Calculated properties

AuSnIrSe$_3$ (space group No. 63), 193Ir Mössbauer spectrum; r2SCAN meta-GGA; isomer shift against Ir metal (Ir) -0.99 mm/s
CsAg$_2$Sb (space group No. 166); r²SCAN+rVV10; formation energy -0.19 eV per atom
KCuMnTe$_3$ (space group No. 11); r²SCAN+rVV10; volume 28.0 Å³ per atom
Ba$_3$InGaGe$_2$ (space group No. 44); r2SCAN meta-GGA; bulk modulus 35 GPa